Calculated properties

Within HSE06 on r2SCAN geometries, an O atom (bonded to 2 In and 2 Zn; 3.30 Å from the defect) at an O vacancy holding two H (charge +2; as one H on metal and a hydroxyl; the missing O was bonded to 3 In and 1 Zn; nearest metals Zn at 1.9 Å, In at 2.2 Å, In at 2.2 Å, In at 2.7 Å and Zn at 3.3 Å) in non-crystalline In-Zn oxide of metal composition In:Zn = 1:1 (remark: such values missed their lab check; a learned potential made the glass; the structure isn't a minimum in HSE06) is found to have a ¹⁷O quadrupolar coupling constant C_Q of -1.99 MHz.
ferroelectric orthorhombic (Pca2_1) Hf$_{0.25}$Zr$_{0.75}$O$_2$ with 3.12% uncompensated oxygen vacancies (per O site) (zero external stress, single Zr$_{24}$Hf$_8$O$_{62}$ SQS cell, concerted ferroelectric switching via tetragonal geometry) was studied in HSE06 on r2SCAN+rVV10 geometries, where its calculated band gap (at the transition state) equals 1.9 eV.
Within r2SCAN+rVV10 on rev-vdW-DF2 geometries, an ordered monolayer of the silanetriol C11H26O3Si (O-H* + R-Si(OH)3 → O-Si(OH)2R* + H2O, R = undecyl) on hydroxyl-terminated α-Al$_2$O$_3$(0001) (bridging OH, 15.3 nm⁻²) (2-molecule cell, 3.41 molecules/nm²) (remark: this kind of calculation missed its lab check; such changes were mostly too negative; the silanes aren't cross-linked) is found to have a work function shift ΔΦ on coating (vacuum-level step, excluding band bending) of 1.55 eV.
An O atom (bonded to 2 In and 1 Ga at 1.91 to 2.04 Å) in non-crystalline In-Ga oxide of metal composition In:Ga = 1:1 (pristine, quenched model 3) was studied in r2SCAN with semicore states (remark: such values missed their lab check; a learned potential made the glass), where its ¹⁷O quadrupolar coupling constant C_Q equals 3.93 MHz.
Within transition-state theory on optB88-vdW//r2SCAN+rVV10, the reaction O-H* + Ru(tmm)(CO)3 → O-Ru(CO)3(tmm·H)* (Ru(tmm)(CO)3 = tricarbonyl(trimethylenemethane)ruthenium) at a full inhibitor layer of 1,2,4-triazole (bound by triazole + OH* → C2H2N3* + H2O; 3.4 per nm²) on OH-terminated amorphous SiO$_2$ (4.1 OH nm⁻²) (cell footprint 1.45 nm², gas pressure set to 10 Pa) (remark: not checked against measurements; an unconfirmed saddle; one patch of a glass that a learned potential made; the product can fall back, so it assumes a further step that takes 1 s; the slab has a lower form; with estimated vibrations) is found to have a log₁₀ of the net reaction rate per surface site (s⁻¹) at 150 °C, side reactions ignored of -32.2, a log₁₀ of the net reaction rate per surface site (s⁻¹) at 250 °C, side reactions ignored of -28.8 and a log₁₀ of the net reaction rate per surface site (s⁻¹) at 350 °C, side reactions ignored of -26.5.
A N antisite on the Ga site in hexagonal gallium mononitride (μ$_{tot}$(q = -1) = 1 μB, μ$_{tot}$(q = -2) = 2 μB) was studied in HSE06 + one-dimensional multiphonon theory (remark: the spin is unsure; such values missed their lab check badly, and real capture can be far faster), where its electron capture cross section by direct multiphonon emission at 300 K for the defect in charge state -1 equals 1e-18 cm², its electron capture cross section by direct multiphonon emission at 150 K for the defect in charge state -1 equals 3.4e-19 cm², its electron capture cross section by direct multiphonon emission at 450 K for the defect in charge state -1 equals 1.7e-18 cm², its electron trapping coefficient at 300 K via direct multiphonon emission, trap charge state -1 prior to capture equals 2.7e-11 cm³/s and its activation energy of the electron capture cross-section near 300 K, charge state -1 equals 0.04 eV.
Within r2SCAN, an O atom (bonded to 1 In, 1 Ga and 1 Zn; 2.88 Å from the defect) at an O vacancy (charge +2; the missing O was bonded to 2 Ga and 1 Zn; nearest metals Ga at 1.9 Å, Zn at 1.9 Å, Ga at 2.0 Å, Zn at 3.2 Å and Zn at 3.3 Å) in amorphous InGaZnO$_4$ quenched at 3 K/ps (remark: not checked against measurements; a learned potential made the glass; without the cell's charged background, about 0.2 eV higher per unit of positive charge; with the core hole its sign may differ) is found to have an initial-state ΔBE(O 1s) vs. the O mean in the defect-free film of -0.72 eV and an initial-state O 1s core-level shift (CLS) from the same atom's binding energy in the pristine structure of -0.11 eV.
The reaction MoF6 → MoF5* + F* on Cu$_2$O(100) with 5.6 bridging OH/nm² (model of native copper oxide) (surface cell area 1.43 nm²) was studied in r2SCAN+rVV10 (remark: not checked against measurements), where its reaction energy with the products still adsorbed, referenced to the separated reactants equals -1.34 eV.